Computed values

low-density amorphous InGaZnO₄ (5.53 g/cm³) containing one interstitial O₂ molecule, charge state 0, S = 1 O₂ molecule, metal coordination number 0 for both O atoms | r2SCAN (remark: a learned potential made the glass) | O-O bond length: 1.209 Å | highest harmonic wavenumber of the defect's atoms, with the host held: 1556 cm-1 | mean Bader charge of that O: -0.04 e
a-Ga₂O₃:O_i, charge 0, as a peroxide ion, with O bonded to Ga at 1.89 Å, Ga at 2.02 Å, and O bonded to Ga at 1.88 Å, Ga at 2.05 Å | r2SCAN (remark: a learned potential made the glass) | O-O bond length: 1.498 Å | highest harmonic wavenumber of the defect's atoms, with the host held: 909 cm-1 | mean Bader charge of that O: -0.71 e
interstitial O in amorphous In-Ga-Zn oxide (In:Ga:Zn = 2:1:3), charge 0, as a peroxide ion, with O bonded to Zn at 1.99 Å, Zn at 2.01 Å, Zn at 2.41 Å, and O bonded to Zn at 2.05 Å, Zn at 2.18 Å, In at 2.27 Å | r2SCAN (remark: a learned potential made the glass) | O-O bond length: 1.501 Å | highest harmonic wavenumber of the defect's atoms, with the host held: 827 cm-1 | mean Bader charge of that O: -0.71 e
O interstitial in 10:1:1 (In:Ga:Zn) amorphous In-Ga-Zn oxide, charge 0, as a peroxide ion, with O bonded to In at 2.13 Å, In at 2.20 Å, and O bonded to In at 2.14 Å, In at 2.29 Å, In at 2.47 Å | r2SCAN (remark: a learned potential made the glass) | O-O bond length: 1.463 Å | highest harmonic wavenumber of the defect's atoms, with the host held: 925 cm-1 | mean Bader charge of that O: -0.70 e